crystal	space group	system	method	displacement d_max of the most displaced host atom [Å]
CuNi14Cr	P4/mmm, No. 123	neutral boron at an interstitial site (B_i), 32 atoms/cell	PBEsol	0.136
Sn5Si2Ge7	R3m, No. 160	neutral germanium vacancy defect (VGe) (site 2 of 7), 42 atoms/cell	r2SCAN	2.320
NbCuSe2	P63mc	neutral H interstitial, 32-atom cell	r2SCAN	0.057
Zn2RhLa6	P-62m, No. 189	neutral rhodium interstitial (Rh_i), 27 atoms/cell	r2SCAN	1.326
VSr3N3	Cmcm, No. 63	neutral nitrogen interstitial (N_i), 28 atoms/cell	HSE06	0.269
Al2Ga5N5P2	P1, No. 1	neutral aluminum vacancy defect (VAl) (4-fold site), 28 atoms/cell	r2SCAN	0.506
TaPt2	Immm	neutral H interstitial, 27-atom cell	r2SCAN	0.051
PtMo2Ti3	P4/mmm, No. 123	neutral hydrogen at an interstitial site (H_i), 24 atoms/cell	r2SCAN	0.080
NaSrCuF6	P312	neutral Cu interstitial, 27-atom cell	r2SCAN	1.704
Cu3Au2Pt	C2/m, No. 12	neutral oxygen at an interstitial site (O_i), 36 atoms/cell	r2SCAN	0.450
Cs3AuO	P63/mmc	neutral O interstitial, 30-atom cell	r2SCAN	0.713
AlGa4Y	Pmma, No. 51	neutral aluminum interstitial (Al_i), 48 atoms/cell	PBEsol	0.768